formula  symmetry  system  functional  remark  surface energy [J/m²]
Ru2TaEr  Fm-3m  (331) face  DFT (r2SCAN)  -  2.24
ordered MgHf0.5Zr1.5N3  P63/mmc  (0001) face  DFT (r2SCAN)  -  2.13
NbTlI3BrCl2  P1  (1-10) face  r2SCAN+rVV10  -  0.17
(C2H6)(CH4)(HCl)2(PBrF2)  P1  (210) face  r2SCAN+rVV10  -  0.08
FeMnBaF7  P21/c  (10-2) face  r2SCAN+U  -  0.38
Ga2Mg6N  P4/mmm  (112) face  DFT (r2SCAN)  -  0.92
ordered BaHf0.5Ti0.5O3  Fm-3m  (100) face  DFT (r2SCAN)  -  1.20
Ti2La3Ge4N11  P4bm  (110) face  DFT (r2SCAN)  -  1.69
wurtzite magnesium monosulfide  P63mc  (11-20) face  r2SCAN+rVV10  -  0.74
ordered BeGe0.5Si0.5N2  Pc  (230) face  DFT (r2SCAN)  may be polar  2.43
Cs2NaSbCl6 double perovskite  Fm-3m  (210) surface  r2SCAN+rVV10  -  0.28
Nb2Ta2AgLi3O12  Pn-3  (211) face  DFT (r2SCAN)  perhaps lowered by a distortion  1.18
TiSeS  F-43m  (111) face  r2SCAN+rVV10  -  0.76
MgGaSbSe  Pmn21  (011) surface  r2SCAN+rVV10  may be polar  0.80
W4Sc3CoY4O24  P1  (1-10) face  r2SCAN+rVV10  -  1.46
GeSb3O6  P21  (012) face  r2SCAN+rVV10  -  0.29
La2GaAlO6  R-3  (02-21) surface  DFT (r2SCAN)  -  1.49
NbTeI  R3m  (11-20) face  r2SCAN+rVV10  -  0.44
LaSbSe  P4/nmm  (100) face  r2SCAN+rVV10  -  0.82
Pb4CaSe5  P4/nmm  (111) face  r2SCAN+rVV10  -  0.41
SnTl2TeS2  Pnma  (101) face  r2SCAN+rVV10  -  0.26
ordered Ta1.5Nb0.5O3  P-1  (001) face  DFT (r2SCAN)  -  1.06
TaTiCN  P4/mmm  (001) face  DFT (r2SCAN)  -  1.63
Rh2O3  Pbcn  (001) surface  DFT (r2SCAN)  -  1.89